Calculated properties

- (100) BrCs₂I₃Sn surface (Immm, #71), film 11.5 angstroms in thickness: HISS (remark: doubtful: it includes the strain energy of another functional's geometry) surface energy γ 0.08 J/m2
- TiPtSe4, Nb substituting for Ti in a sheet, 1 in 6: vdW-DF3-opt1 computed widest DOS gap near the Fermi level EF 0.597 eV, computed gap between the highest occupied and lowest unoccupied levels 0.000 eV
- β-W-type InNb₃, zirconium-on-niobium substitution, 1 of 24 replaced: r²SCAN+SOC D(E) averaged from about 0.4 eV below to about 0.4 eV above EF 1.161 states/eV per atom
- AsInS₄ (I4̄, #82), ruthenium-on-arsenic substitution, 1 of 5 replaced: MS0 (remark: doubtful: it includes the strain energy of another functional's geometry) substitutional energy 0.98 eV
- (010) ClO₃SeTm surface (Pnma, #62), film 6.9 angstroms in thickness: GGA-PBEsol mean nearest-neighbour distance 1.951 angstrom, vertical distance between the film's topmost and bottommost nuclei 5.988 angstrom, min. internuclear distance 1.698 angstrom
- RhSeI (P21/m), sheet, 2 layers: HSE06+D3 mean nearest-neighbour distance 2.516 angstrom, out-of-plane distance between the outermost atoms 9.474 angstrom, average interlayer spacing 6.374 angstrom
- Al₃SnSr₂ (R3̄m, #166), sodium-on-strontium substitution, 1 of 8 replaced: N12-SX D(E) averaged from about 0.4 eV below to about 0.4 eV above EF 0.342 states/eV per atom
- Ge₃Pd₃Ti₂W (Amm2, #38), neutral germanium vacancy (next to 6 Pd, 2 Ti and 1 W), supercell of 36 atoms: r²SCAN+SOC D(E) averaged from about 0.4 eV below to about 0.4 eV above EF 0.666 states/eV per atom